According to r²SCAN, an In atom (with a share of the trapped electrons; neighbours O at 2.08, 2.11 and 2.14 Å; nearest metal In at 2.76 Å; 1.56 Å from the defect) at an O vacancy with one H 3.6 Å away (charge -1; as H on metal; the missing O was bonded to 2 In and 1 Zn; the metals nearest to the vacant site are In at 1.6 Å, In at 2.1 Å, In at 2.2 Å, Zn at 2.6 Å and Zn at 3.1 Å) in amorphous oxide with a metal composition of In:Ga:Zn = 3:1:1 (remark: not checked against measurements; a learned potential made the glass; it may ionize in a larger cell; metals trap two of the electrons, and in HSE06 such forms are almost never as stable as charge +1; without the cell's charged background, about 0.2 eV higher per unit of positive charge; with the core hole its sign may differ) has an initial-state ΔBE(In 1s) vs. the In mean in the defect-free film of 0.09 eV and an initial-state In 1s core-level shift (CLS) from the same atom's binding energy in the pristine structure of 0.13 eV.

According to r²SCAN, an In atom (with a share of the trapped electrons; neighbours O at 2.12, 2.14, 2.31 and 2.56 Å; nearest metal In at 2.83 Å; 1.66 Å from the defect) at an O vacancy holding one H (charge -1; as H on metal; the missing O was bonded to 2 In and 2 Zn; nearest metals In at 1.7 Å, In at 2.0 Å, Zn at 2.3 Å, Zn at 2.9 Å and Ga at 3.6 Å) in amorphous oxide with a metal composition of In:Ga:Zn = 5:1:3 (remark: not checked against measurements; a learned potential made the glass; it may ionize in a larger cell; metals trap two of the electrons, and in HSE06 such forms are almost never as stable as charge +1; without the cell's charged background, about 0.2 eV higher per unit of positive charge; with the core hole its sign may differ) has an initial-state ΔBE(In 1s) vs. the In mean in the defect-free film of 0.48 eV and an initial-state In 1s core-level shift (CLS) from the same atom's binding energy in the pristine structure of 0.09 eV.

According to r²SCAN, an In atom (bonded to 5 O; 2.76 Å from the defect) at an O vacancy (charge +2; the missing O was bonded to 4 In; nearest metals In at 2.2 Å, In at 2.3 Å, In at 2.4 Å, In at 2.8 Å and Zn at 3.2 Å) in amorphous In-Zn mixed oxide with a molar In-to-Zn ratio of 1:1 (remark: not checked against measurements; a learned potential made the glass; without the cell's charged background, about 0.2 eV higher per unit of positive charge; with the core hole its sign may differ) has an initial-state ΔBE(In 1s) vs. the In mean in the defect-free film of 0.67 eV and an initial-state In 1s core-level shift (CLS) from the same atom's binding energy in the pristine structure of 0.07 eV.

According to r²SCAN, an In atom (with a share of the trapped electrons; neighbours O at 2.12, 2.12 and 2.18 Å; nearest metal In at 2.85 Å; 3.11 Å from the defect) at interstitial H (charge -1; as a hydroxyl; nearest metals Zn at 2.4 Å, In at 2.5 Å, Zn at 2.6 Å, In at 2.8 Å and In at 3.1 Å) in amorphous In-Zn mixed oxide with a molar In-to-Zn ratio of 2:1 (remark: not checked against measurements; a learned potential made the glass; metals trap two of the electrons, and in HSE06 such forms are almost never as stable as charge +1; includes a lasting rearrangement of the glass; without the cell's charged background, about 0.2 eV higher per unit of positive charge; with the core hole its sign may differ) has an initial-state ΔBE(In 1s) vs. the In mean in the defect-free film of 0.57 eV and an initial-state In 1s core-level shift (CLS) from the same atom's binding energy in the pristine structure of -0.08 eV.